Relaxed structures from a DFT study of the gas-phase abstraction Al(CH3)2Cl + O → Al(CH2)(CH3)Cl + OH

They can include metastable forms and fragments. Learned potentials proposed many of the starting structures.

The products' complex (1 Al, 2 C, 1 Cl, 6 H and 1 O atoms, triplet), relaxed in ωB97X-D3(BJ):
11
pbc="F F F"
Al -0.615 0.433 -0.315
C 1.377 -0.055 1.026
H 0.823 -0.607 1.791
H 1.737 0.948 1.265
H 1.86 -0.607 0.215
C -1.295 -1.339 -0.598
H -1.053 -1.945 -1.481
H 0.434 2.137 -1.571
H -2.031 -1.817 0.061
Cl -1.494 1.658 1.173
O 0.258 1.194 -1.566

The reactants' complex (1 Al, 2 C, 1 Cl, 6 H and 1 O atoms, triplet), relaxed in ωB97X-D3(BJ):
11
pbc="F F F"
Al -0.817 0.356 -0.365
C 0.988 0.994 1.035
H 0.634 2.01 1.232
H 0.824 0.228 1.8
H 1.817 0.863 0.334
C -0.202 -1.433 -0.806
H -0.033 -2.035 0.101
H 0.73 -1.416 -1.393
H -0.971 -1.945 -1.409
Cl -2.39 0.724 0.991
O -0.581 1.653 -1.52
